Simulation summary

Within TM, HfTiNi2Si2 (Pmn21) (remark: doubtful: it includes the strain energy of another functional's geometry) is found to have a formation energy of -0.95 eV/atom.
Rh2Si (Pnma) was studied in HSE06 (remark: doubtful: it includes the strain energy of another functional's geometry), where its formation energy equals -0.92 eV/atom.
La3IrPt (C2/m) was studied in HSE06 (remark: doubtful: it includes the strain energy of another functional's geometry), where its formation energy equals -0.90 eV/atom.
Within PET-OMAD-S+D3(BJ) (machine-learned potential), AgAuSnS2Te (Cc) is found to have a formation energy of -0.13 eV/atom.
Within TM, a 2D sheet of In3GaSe3S (Pm) (1 monolayer) (remark: doubtful: it includes the strain energy of another functional's geometry) is found to have a formation energy of -0.49 eV/atom.
Ta2W3S8Se2 (Cm) was studied in r2SCAN (remark: doubtful: it includes the strain energy of another functional's geometry), where its formation energy equals -0.98 eV/atom.
Within PBEsol, Cs4SrCaMg2Bi4 (I-42m) is found to have a formation energy of -0.63 eV/atom.
IrRh4 (R-3m) was studied in PBEsol, where its formation energy equals -0.01 eV/atom.
CuInCl4 (I-4) was studied in r2SCAN, where its formation energy equals -1.06 eV/atom.
Y3ScGeBiTe2 (Pm) was studied in r2SCAN, where its formation energy equals -1.33 eV/atom.
Cs2PtCl2Br2 (Pmm2) was studied in PET-OMat-S (machine-learned potential), where its formation energy equals -1.43 eV/atom.
NiCu3Ag3Zn (Amm2) was studied in HSE06 (remark: doubtful: it includes the strain energy of another functional's geometry), where its formation energy equals 0.09 eV/atom.
Heusler TiRu2Si was studied in r2SCAN, where its formation energy equals -0.97 eV/atom.
Within PET-MAD-S 1.6 (machine-learned potential), RbKS (Pnma) is found to have a formation energy of -1.28 eV/atom.
CrMoAs2 (Pmc21) was studied in r2SCAN, where its formation energy equals -0.13 eV/atom.
Within rev-vdW-DF2, V2TaNb2C5 (C2/m) (remark: doubtful: it includes the strain energy of another functional's geometry) is found to have a formation energy of -0.59 eV/atom.
Ge2Bi2S2Te3 (R3m) was studied in LAK (remark: doubtful: it includes the strain energy of another functional's geometry), where its formation energy equals -0.04 eV/atom.
SnSi (P21) was studied in PBEsol, where its formation energy equals 0.19 eV/atom.
InAl2N3 (Cc) was studied in PET-OMat-S (machine-learned potential), where its formation energy equals -0.92 eV/atom.
In2AsSb (P4/nmm) was studied in LDA (remark: doubtful: it includes the strain energy of another functional's geometry), where its formation energy equals -0.02 eV/atom.
Within LDA, Ca3Ag2F8 (P2/m) (remark: doubtful: it includes the strain energy of another functional's geometry) is found to have a formation energy of -3.04 eV/atom.
Within MACE-MPA-0+D3(BJ) (machine-learned potential), Sn2SiGeO6 (C2/m) is found to have a formation energy of -1.84 eV/atom.
Within HSE06, Mg2Ge2Sb3As (C2) is found to have a formation energy of -0.18 eV/atom.
Sn4SbAs2 (I-42m) was studied in r2SCAN+D3(BJ), where its formation energy equals 0.01 eV/atom.
InCrO3 (R-3) was studied in r2SCAN+rVV10 (remark: doubtful: it includes the strain energy of another functional's geometry), where its formation energy equals -2.15 eV/atom.
BaNi3Zn2 (P6/mmm) was studied in r2SCAN+rVV10, where its formation energy equals -0.10 eV/atom.
Within r2SCAN+D3(BJ), a 2D sheet of HfZrNbS6 (P312) (1 monolayer) is found to have a formation energy of -1.54 eV/atom.
Within MACE-MPA-0 (machine-learned potential), gallium orthotantalate (GaTaO4) (Pbcn) is found to have a formation energy of -2.58 eV/atom.
V2MoAu (P4/nmm) was studied in BEEF-vdW (remark: doubtful: it includes the strain energy of another functional's geometry), where its formation energy equals -0.04 eV/atom.
Within WC, Os4Ga (I4/m) (remark: doubtful: it includes the strain energy of another functional's geometry) is found to have a formation energy of 0.24 eV/atom.
Within PBEsol, Au4In3Sb (Pmm2) is found to have a formation energy of -0.18 eV/atom.
Within SevenNet-0 (machine-learned potential), A15 V3Ni is found to have a formation energy of -0.19 eV/atom.